First-principles data

* InGaZnO4 (amorphous, quench rate = 3 K/ps), Ga atom (bonded to 4 O; 3.98 Å from the defect) at an O vacancy (charge 0; the missing O was bonded to 3 In; nearest metals In at 1.9 Å, In at 2.0 Å, In at 2.1 Å, Zn at 2.9 Å and Ga at 3.4 Å): r²SCAN (remark: not checked against measurements; a learned potential made the glass; with the core hole its sign may differ) initial-state Ga 1s binding-energy shift (relative to its element's mean in the defect-free film) 0.20 eV, initial-state Ga 1s binding-energy shift (relative to the same atom without the defect) -0.06 eV
* unmodified Cu2O (111) surface, ordered monolayer of the carboxylic acid C7H6O2 (R-COOH → RCOO* + H*, R = phenyl, H* on a surface anion), 3.23 molecules per nm², 1 per cell: rev-vdW-DF2 (remark: this kind of calculation missed its lab check; such tilts were far too large; a non-stoichiometric surface may be more stable; protons moved, so the layer isn't quite the equation's product; includes a rearrangement of the surface) tilt of the tails from the surface normal 27 degrees
* MeSH adsorbed on Si(100)-(2×1), with one OH and one H on each dimer, and every OH on the same side of the row, coverage 0.85 per nm², intact: HSE06-D3//r2SCAN+rVV10 (remark: not checked against measurements) adsorption energy (negative if bound) -0.54 eV
* gas-phase dissociation AlBr3(NHMe2)⁺ → AlBr3⁺ + HNMe2: ωB97M-V//ωB97X-D3(BJ) (remark: not checked against measurements) dissociation energy at 0 K 2.94 eV
* r-TiO2 (rutile phase), (001) film strained 50% of the way to the lattice of RhO2, space group P42/mnm, the ideal rutile cell's axes a ≤ b: LDA (remark: the same calculation in r2SCAN+rVV10 missed its lab check; r2SCAN+rVV10 missed a lab check of how strain shifts anatase's soft mode; undoped rutile TiO2 comes out much too soft) soft-mode frequency along a 147 cm-1, soft-mode frequency along b 147 cm-1, soft-mode frequency along c 146 cm-1, soft-mode share of the ionic permittivity along a 0.95, soft-mode share of the ionic permittivity along b 0.95, soft-mode share of the ionic permittivity along c 1
* cleavage of adsorbed CH2NH into adsorbed CH2N and one H adatom on the Si-terminated (021) face of TiSi2 in the C49 structure (lattice constants ordered a < c < b): harmonic transition-state theory on optB88-vdW//rev-vdW-DF2 (remark: the same calculation in rev-vdW-DF2 missed its lab check on barriers) log10 of the backward rate constant in s⁻¹ (300 °C, per site at unit coverages) 2.8, log10 of the reaction probability per collision from the gas (300 °C) 0.0
* methylated amorphous SiO2 with 2.8 Si-CH3/nm² and 1.4 OH/nm² (model of SiOCH), C6H6 adsorbed, 1.45 nm² cell, gas at 10 Pa: transition-state theory on r2SCAN+rVV10 (remark: not checked against measurements; one patch of a glass that a learned potential made; the slab may have a lower form) log10 of the equilibrium fractional coverage by the intact molecule, ignoring reactions (250 °C) -6.2
* bare amorphous Al2O3, reaction AlCl3* + CO(g) → AlCl3(CO)* at a top Al atom (originally bonded to 3 O), 1.11 nm² cell: rev-vdW-DF2//r2SCAN+rVV10 (remark: not checked against measurements; a state may be metastable; one patch of a glass that a learned potential made) reaction energy of the ligand's uptake -0.15 eV
* the reaction CH3CH2OH* → CH2CH2OH* + H* on Ni(111): r2SCAN+rVV10//rev-vdW-DF2 (remark: not checked against measurements) reaction energy (each species adsorbed separately) 0.10 eV
* Sr3Sn5 (Cmcm), r2SCAN structure, axes b < a < c: r2SCAN with spin–orbit coupling + Boltzmann transport with a constant mean free path (remark: the same calculation in r2SCAN missed its lab check) ordinary weak-field Hall coefficient at 295 K (negative if electron-like) (field along a) 2.90 ×10⁻¹⁰ m³/C, ordinary weak-field Hall coefficient at 295 K (negative if electron-like) (field along b) 4.53 ×10⁻¹⁰ m³/C, ordinary weak-field Hall coefficient at 295 K (negative if electron-like) (field along c) -0.060 ×10⁻¹⁰ m³/C, ordinary weak-field Hall coefficient at 295 K (negative if electron-like) (averaged over directions) 2.46 ×10⁻¹⁰ m³/C
* CH3NC(CH3)(O)NCH3 adsorbed on Ru(10-15): r2SCAN+rVV10//rev-vdW-DF2 (remark: the same calculation in rev-vdW-DF2 missed its lab check) formation energy (against CH4(g), NH3(g), H2O(g) and H2(g)) 2.72 eV
* O vacancy near the amorphous ZrO2/amorphous Al2O3 interface, 1.8 Å into the amorphous ZrO2 from interface 1, total charge +1, reaction: H in the O vacancy → the vacancy + H on a nearby anion: HSE06 (remark: one path at one site in one model; an end point may not be fully relaxed; the path dips below its start; the products have a lower arrangement; not checked against measurements) reaction energy (final less initial state) 2.92 eV
* F on O's site in amorphous In-Ga-Zn oxide (In:Ga:Zn = 3:2:1), charge -1, as a fluoride ion, with two electrons trapped near it, with F bonded to Ga at 1.90 Å, Zn at 2.07 Å: r²SCAN (remark: a learned potential made the glass; in a larger cell the conduction band may take its electrons) highest harmonic wavenumber of the defect's atoms, with the host held 435 cm-1, Bader charge of that F -0.80 e
* amorphous HfO2 with 6.7 OH groups/nm², surface Hf atom (bonded to 7 O; 2.5 Å below the adsorbate-free surface's top heavy atom) beside intact adsorbed ZrCp(NMe2)3, coverage 0.84 per nm²: r2SCAN on r2SCAN+rVV10 geometries (remark: one small patch, and a learned potential made the glass; a bond of the surface opens) Bader charge of Hf (ground state) 2.65 e, Bader charge of Hf (with the core hole, counting its charge) 2.80 e
* unmodified AlN (10-10) surface, ordered monolayer of the thiol C12H26S (R-SH → RS* + H*, R = dodecyl, H* on a surface anion), 2.59 molecules per nm², 2 per cell: r2SCAN+rVV10 on rev-vdW-DF2 geometries (remark: not checked against measurements) reaction energy per molecule (from the uncoated surface and the gas, negative if favourable) -4.10 eV
* gaseous InMe(NMe2), name: (dimethylamido)(methyl)indium: binary-encounter-Bethe (BEB) theory on Hartree-Fock orbitals with an ωB97M-V threshold (remark: not checked against measurements) total electron-impact ionization cross section at 50 eV 14.4 Å², total electron-impact ionization cross section at 70 eV 15.3 Å², total electron-impact ionization cross section at 100 eV 14.9 Å², total electron-impact ionization cross section at 200 eV 11.9 Å², total electron-impact ionization cross section at 500 eV 7.12 Å², total electron-impact ionization cross section at 1000 eV 4.37 Å²
* the reaction MoO2Cl2(g) + H2O(g) → Mo(s) + 3/2 O2(g) + 2 HCl(g): CCSD(T) with measured sublimation enthalpies reaction enthalpy at 298 K 6.94 eV
* MgO, v_Mg–N_O center, in its lowest form at each charge: DD-r2SCAN (remark: the supercell may bias an open shell's anisotropy; not checked against measurements) slope of the formation energy with tensile biaxial strain in the (001) plane (charge +1, Fermi level at the valence band top, minimum over orientations) -152 meV/%, slope of the formation energy with tensile biaxial strain in the (001) plane (charge +1, Fermi level at the valence band top, maximum over orientations) -55 meV/%, slope of the formation energy with tensile strain under uniaxial stress along [110] (charge +1, Fermi level at the valence band top, minimum over orientations) -71 meV/%, slope of the formation energy with tensile strain under uniaxial stress along [110] (charge +1, Fermi level at the valence band top, maximum over orientations) 10 meV/%
* gas-phase protolysis Si(CH3)3(N(CH3)2) + HI → SiI(CH3)2(N(CH3)2) + CH4: ωB97X-D3(BJ) Si-I distance (new bond in the first product) 2.47 Å, Si-I Mayer bond order (new bond in the first product) 1.05, Hirshfeld charge on the Si in the first product 0.37 e, H-C distance (new bond in the second product) 1.10 Å, H-C Mayer bond order (new bond in the second product) 1.00
* bare W(110), bis(acetylacetonato)dioxomolybdenum adsorbed on a full inhibitor layer of aniline (bound by aniline → C6H6N* + ½ H2; 2.0 per nm²), 1.48 nm² cell: transition-state theory on rev-vdW-DF2//r2SCAN+rVV10 (remark: not checked against measurements; with estimated vibrations) Arrhenius activation energy of molecular desorption (250 °C) 4.12 eV, log10 of the rate constant of molecular desorption in s⁻¹ (150 °C) -26.2, log10 of the rate constant of molecular desorption in s⁻¹ (250 °C) -16.8, log10 of the rate constant of molecular desorption in s⁻¹ (350 °C) -10.5
* wurtzite-structure GaN containing 4.17 at.% lithium and 8.33 at.% hafnium relative to total cations, stress-free, one quasi-random Ga42Hf4Li2N48 cell, single domain: LDA (remark: not checked against measurements) piezoelectric constant e33 1.05 C/m², piezoelectric constant e31 -0.48 C/m², piezoelectric constant e15 -0.31 C/m², piezoelectric constant e31,f of a clamped film -0.82 C/m²
* gas-phase reaction TaCl5(NCMe) → TaCl5 + MeCN, NCMe: acetonitrile: CCSD(T)//PBE0-D3(BJ) (remark: not checked against measurements) bond dissociation enthalpy at 298 K 78.7 kJ/mol
* gas-phase reaction MoOF4 + Si(NH2)4 → Mo(OSi(NH2)3)(NH2)F4, second reactant: a molecular model of an amino group; surface modeled: silicon nitride: PW6B95-D3(BJ)//ωB97X-D3(BJ) (remark: not checked against measurements) reaction enthalpy at 298 K -42.2 kJ/mol
* gaseous NbF3, name: niobium trifluoride: ωB97M-V//ωB97X-D3(BJ) (remark: a ground state's spin is unsure) Nb 4d share of the extra electron's orbital in the relaxed anion 50 %, Nb 5s share of the extra electron's orbital in the relaxed anion 48 %, root-mean-square radius of the extra electron's orbital in the relaxed anion 2.0 Å